Computed values

With r2SCAN+rVV10, we obtain for 2H-cadmium iodide (01-13) a surface energy σ of 0.2 J m⁻².
Calculations on the (023) surface of Na2PdO2 (Cmc21) with r2SCAN+rVV10 (remark: may be polar) yield a surface energy σ of 1.2 J m⁻².
Calculations on the (103) surface of CuBe2GaSe4 (copper beryllium gallium selenide) (I-4) with r2SCAN+rVV10 yield a surface energy σ of 0.8 J m⁻².
With r2SCAN, we obtain for the (001) surface of Ca3MoO6 (calcium molybdenum oxide) (P2_1/c) a surface energy σ of 1.0 J m⁻².
Calculations on the (110) surface of ZnZrNb2O8 (P2) with r2SCAN+rVV10 yield a surface energy σ of 1.6 J m⁻².
Calculations on ZnAlPS (01-18) (R3m) with r2SCAN+rVV10 yield a surface energy σ of 1.0 J m⁻².
Calculations on the (100) surface of YRhGa3Ge (yttrium rhodium gallium germanide) (Cmcm) with r2SCAN yield a surface energy σ of 1.1 J m⁻².
With r2SCAN, we obtain for Mg3NF3 (100) (Pm-3m) a surface energy σ of 0.9 J m⁻².